Within DFT (r2SCAN), an In atom (bonded to 6 O; 3.63 Å from the defect) at an O vacancy (charge 0; the missing O was bonded to 2 In and 2 Ga; nearest metals Ga at 1.5 Å, Ga at 1.7 Å, In at 2.5 Å, In at 2.7 Å and In at 3.6 Å) in amorphous ternary oxide containing indium and gallium in a mole ratio of 3 to 1 (remark: such values missed their lab check, which had only other elements; a learned potential made the glass; the sign means little, as η is near 1) is found to have a ¹¹⁵In C_Q of 122 MHz and an electric-field-gradient (EFG) asymmetry η of 0.96. An In atom (neighbours O at 2.08, 2.11, 2.12, 2.13 and 2.17 Å; nearest metal Zn at 2.96 Å; 2.32 Å from the defect) at an O vacancy (charge +2; the missing O was bonded to 2 In and 1 Ga; nearest metals In at 2.0 Å, In at 2.3 Å, Ga at 2.5 Å, In at 3.1 Å and In at 3.4 Å) in amorphous In-Ga-Zn-O (In:Ga:Zn = 2:1:1) was studied in HSE06 on r²SCAN geometries (remark: such values missed their lab check, which had only other elements; a learned potential made the glass; includes a lasting rearrangement of the glass), where its ¹¹⁵In C_Q equals 271 MHz and its electric-field-gradient (EFG) asymmetry η equals 0.64. Within DFT (r2SCAN), an In atom (bonded to 5 O and 1 H; to 5 O without the defect; 1.99 Å from the defect) at an O vacancy with one H 3.5 Å away (charge -1; as H on metal; the missing O was bonded to 2 In and 1 Ga; the metals nearest to the vacant site are In at 1.7 Å, In at 1.8 Å, In at 2.1 Å, In at 3.0 Å and In at 3.6 Å) in amorphous In-Ga-Zn-O (In:Ga:Zn = 4:1:1) (remark: such values missed their lab check, which had only other elements; a learned potential made the glass; it may ionize in a larger cell; metals trap two of the electrons, and in HSE06 such forms are almost never as stable as charge +1) is found to have a ¹¹⁵In C_Q of -139 MHz and an electric-field-gradient (EFG) asymmetry η of 0.81. An In atom (bonded to 5 O at 2.07 to 2.30 Å) (the 3rd highest in coupling of 3 such) in amorphous In-Ga-Zn-O (In:Ga:Zn = 3:2:1) (defect-free, melt-quenched sample 3) was studied in LAK on r²SCAN geometries (remark: such values missed their lab check, which had only other elements; a learned potential made the glass), where its ¹¹⁵In C_Q equals -268 MHz. An In atom (bonded to 6 O; 3.38 Å from the defect) at an O vacancy holding two H (charge 0; as two H on metals; the missing O was bonded to 4 In; nearest metals In at 2.2 Å, In at 2.2 Å, In at 2.3 Å, In at 2.4 Å and Ga at 3.7 Å) in amorphous ternary oxide containing indium and gallium in a mole ratio of 2 to 1 was studied in HSE06 on r²SCAN geometries (remark: such values missed their lab check, which had only other elements; a learned potential made the glass; the sign means little, as η is near 1), where its ¹¹⁵In C_Q equals -99 MHz. An In atom (bonded to 6 O at 2.05 to 2.27 Å) in amorphous ternary oxide containing indium and zinc in a mole ratio of 1 to 2 (defect-free, melt-quenched sample 6) was studied in LAK on r²SCAN geometries (remark: such values missed their lab check, which had only other elements; a learned potential made the glass), where its ¹¹⁵In C_Q equals 159 MHz. Within HSE06 on r²SCAN geometries, an In atom (bonded to 5 O and 1 H; to 6 O without the defect; 2.20 Å from the defect) at an O vacancy holding one H (charge +1; as H on metal; the missing O was bonded to 4 In; nearest metals In at 2.0 Å, In at 2.1 Å, In at 2.2 Å, In at 2.9 Å and In at 3.5 Å) in amorphous In2O3 (a-In2O3) (remark: such values missed their lab check, which had only other elements; a learned potential made the glass) is found to have a ¹¹⁵In C_Q of -227 MHz. Within HSE06 on r²SCAN geometries, an In atom (bonded to 5 O; 3.59 Å from the defect) at an O vacancy (charge +2; the missing O was bonded to 2 Ga; nearest metals Ga at 2.2 Å, Ga at 2.7 Å, Ga at 2.9 Å, In at 3.4 Å and In at 3.5 Å) in amorphous ternary oxide containing indium and gallium in a mole ratio of 1 to 2 (remark: such values missed their lab check, which had only other elements; a learned potential made the glass; the sign means little, as η is near 1) is found to have a ¹¹⁵In C_Q of 215 MHz. Within r²SCAN with semicore states, an In atom (bonded to 6 O at 2.09 to 2.35 Å) in amorphous In-Zn oxide (In:Zn = 5:1) (defect-free, quenched sample 3) (remark: such values missed their lab check, which had only other elements; a learned potential made the glass) is found to have a ¹¹⁵In C_Q of 215 MHz. An In atom (bonded to 5 O; 3.68 Å from the defect) at interstitial H (charge -1; as a hydroxyl; nearest metals Zn at 2.5 Å, Zn at 2.5 Å, In at 2.7 Å, Ga at 2.7 Å and Zn at 3.2 Å) in amorphous In-Ga-Zn-O (In:Ga:Zn = 2:1:3) was studied in LAK on r²SCAN geometries (remark: such values missed their lab check, which had only other elements; a learned potential made the glass; it may ionize in a larger cell; metals trap two of the electrons, and in HSE06 such forms are almost never as stable as charge +1), where its ¹¹⁵In C_Q equals -142 MHz. An In atom (bonded to 5 O; to 6 O without the defect; 2.51 Å from the defect) at an O vacancy with one H 3.4 Å away (charge -1; as H on metal; the missing O was bonded to 2 In, 1 Ga and 1 Zn; the metals nearest to the vacant site are In at 1.9 Å, In at 1.9 Å, In at 2.5 Å, Zn at 2.5 Å and Ga at 3.3 Å) in amorphous In-Ga-Zn-O (In:Ga:Zn = 3:1:1) was studied in HSE06 on r²SCAN geometries (remark: such values missed their lab check, which had only other elements; a learned potential made the glass; metals trap two of the electrons, and in HSE06 such forms are almost never as stable as charge +1), where its ¹¹⁵In C_Q equals -246 MHz. An In atom (bonded to 6 O at 2.12 to 2.22 Å) in amorphous In-Ga-Zn-O (In:Ga:Zn = 10:1:1) (defect-free, melt-quenched sample 7) was studied in r²SCAN with semicore states (remark: such values missed their lab check, which had only other elements; a learned potential made the glass), where its ¹¹⁵In C_Q equals 80 MHz. An In atom (bonded to 5 O; 2.86 Å from the defect) at an O vacancy (charge +2; the missing O was bonded to 3 In and 1 Zn; nearest metals Zn at 2.4 Å, In at 2.4 Å, In at 2.5 Å, In at 2.7 Å and In at 2.9 Å) in amorphous In-Ga-Zn-O (In:Ga:Zn = 1:3:6) was studied in DFT (r2SCAN) (remark: such values missed their lab check, which had only other elements; a learned potential made the glass; includes a lasting rearrangement of the glass), where its ¹¹⁵In C_Q equals 91 MHz and its electric-field-gradient (EFG) asymmetry η equals 0.28. Within r²SCAN with semicore states, an In atom (bonded to 6 O at 2.15 to 2.35 Å) in amorphous In-Zn oxide (In:Zn = 2:1) (defect-free, quenched sample 5) (remark: such values missed their lab check, which had only other elements; a learned potential made the glass) is found to have a ¹¹⁵In C_Q of -190 MHz. Within HSE06 on r²SCAN geometries, an In atom (bonded to 5 O; 3.71 Å from the defect) at an O vacancy holding one H (charge -1; as H on metal; the missing O was bonded to 2 In and 2 Zn; nearest metals In at 1.6 Å, In at 2.0 Å, Zn at 2.1 Å, Zn at 3.2 Å and Zn at 3.5 Å) in amorphous In-Ga-Zn-O (In:Ga:Zn = 5:1:3) (remark: such values missed their lab check, which had only other elements; a learned potential made the glass; metals trap two of the electrons, and in HSE06 such forms are almost never as stable as charge +1; the sign means little, as η is near 1) is found to have a ¹¹⁵In C_Q of 90 MHz. Within LAK on r²SCAN geometries, an In atom (bonded to 5 O; 2.73 Å from the defect) at interstitial H (charge -1; as a hydroxyl; nearest metals Zn at 2.7 Å, In at 2.7 Å, In at 3.1 Å, Zn at 3.2 Å and Ga at 3.3 Å) in amorphous In-Ga-Zn-O (In:Ga:Zn = 1:4:1) (remark: such values missed their lab check, which had only other elements; a learned potential made the glass; metals trap two of the electrons, and in HSE06 such forms are almost never as stable as charge +1) is found to have a ¹¹⁵In C_Q of -121 MHz. An In atom (with a share of the trapped electrons; neighbours O at 2.06, 2.17, 2.35 and 2.48 Å; nearest metal In at 2.73 Å; 4.89 Å from the defect) at interstitial H (charge -1; as a hydroxyl; nearest metals Zn at 2.6 Å, In at 2.7 Å, Ga at 2.8 Å, Zn at 2.8 Å and In at 2.8 Å) in amorphous In-Ga-Zn-O (In:Ga:Zn = 5:1:6) was studied in LAK on r²SCAN geometries (remark: such values missed their lab check, which had only other elements; a learned potential made the glass; it may ionize in a larger cell; metals trap two of the electrons, and in HSE06 such forms are almost never as stable as charge +1), where its ¹¹⁵In C_Q equals -393 MHz and its electric-field-gradient (EFG) asymmetry η equals 0.70. Within HSE06 on r²SCAN geometries, an In atom (bonded to 6 O; to 5 O without the defect; 3.56 Å from the defect) at an O vacancy holding one H (charge +1; as H on metal; the missing O was bonded to 3 In and 1 Zn; nearest metals In at 2.0 Å, In at 2.3 Å, Zn at 2.6 Å, In at 2.7 Å and In at 3.6 Å) in amorphous ternary oxide containing indium and zinc in a mole ratio of 1 to 3 (remark: such values missed their lab check, which had only other elements; a learned potential made the glass) is found to have a ¹¹⁵In C_Q of -230 MHz. Within LAK on r²SCAN geometries, an In atom (bonded to 6 O; 3.60 Å from the defect) at an O vacancy holding two H (charge 0; as two H on metals; the missing O was bonded to 3 In and 1 Ga; nearest metals Ga at 1.9 Å, In at 2.3 Å, In at 2.4 Å, In at 2.8 Å and Zn at 3.3 Å) in amorphous InGaZnO4 with a low mass density of 5.53 g cm⁻³ (remark: such values missed their lab check, which had only other elements; a learned potential made the glass; includes a lasting rearrangement of the glass; the sign means little, as η is near 1) is found to have a ¹¹⁵In C_Q of -213 MHz. An In atom (bonded to 6 O at 2.16 to 2.29 Å) in amorphous In-Ga-Zn-O (In:Ga:Zn = 2:3:1) (defect-free, melt-quenched sample 4) was studied in LAK on r²SCAN geometries (remark: such values missed their lab check, which had only other elements; a learned potential made the glass), where its ¹¹⁵In C_Q equals -114 MHz. An In atom (neighbours O at 2.08, 2.13, 2.21, 2.30 and 2.30 Å; H at 2.09 Å; nearest metal Zn at 3.16 Å; 2.07 Å from the defect) at an O vacancy holding two H (charge 0; as two H on metals; the missing O was bonded to 4 In; nearest metals In at 2.1 Å, In at 2.2 Å, In at 2.5 Å, In at 2.5 Å and Ga at 3.6 Å) in amorphous In-Ga-Zn oxide (In:Ga:Zn = 3:1:2) was studied in LAK on r²SCAN geometries (remark: such values missed their lab check, which had only other elements; a learned potential made the glass), where its ¹¹⁵In C_Q equals 223 MHz and its electric-field-gradient (EFG) asymmetry η equals 0.70.